compound  case  functional  remark  result
Ta(NtBu)(NEt2)3 adsorbed on bare In0.5Ga0.5As(110)  not dissociated, surface concentration 0.51E14 cm-2  RPBE-D3//r2SCAN+rVV10  the same calculation in r2SCAN+rVV10 missed its lab check; the alloy is an ordered stand-in  adsorption energy (negative if bound) -1.07 eV
solid C8H18Cl2N2Sb2 (SMILES CC(C)(C)[N]1[Sb]2([Cl])=[Sb]1([Cl])[N]2C(C)(C)C)  molecular solid crystallizing in P21/c, primitive cell containing 12 formula units  rev-vdW-DF2  the crystal's bond lengths may be wrong, to judge by measurements; the crystal's structure is less sure, from a coarse mesh  mass per unit volume 2.180 g/cm3; length of the unique-axis lattice vector 14.364 Å
interstitial C defect in the near-interface region of a SiO2/4H-SiC(1-100) stack  4H-SiC side of interface 1, 2.4 Å deep, C_1Si_2 in the +2 state, C_1Si_3 in the -2 state  r²SCAN  one site in one model; the defect moves or rebonds away from this site; its depth differs with its charge; the same calculation in HSE06 missed its lab check  effective correlation energy U_eff at charge state +1 0.68 eV; effective correlation energy U_eff at charge state 0 0.85 eV; effective correlation energy U_eff at charge state -1 0.48 eV
Ru(dmbd)(CO)3 adsorbed on Al/Ru-terminated RuAl(110)  dmbd: 2,3-dimethylbutadiene  optB88-vdW//rev-vdW-DF2  the same calculation in rev-vdW-DF2 missed its lab check on binding energies; some starts fell apart, so it may be short-lived  adsorption Gibbs free energy ΔG_ads(T, p) at T = 200 °C and p = 10 Pa, harmonic approximation -1.28 eV; adsorption Gibbs free energy ΔG_ads(T, p) at T = 300 °C and p = 10 Pa, harmonic approximation -0.94 eV; adsorption Gibbs free energy ΔG_ads(T, p) at T = 400 °C and p = 10 Pa, harmonic approximation -0.61 eV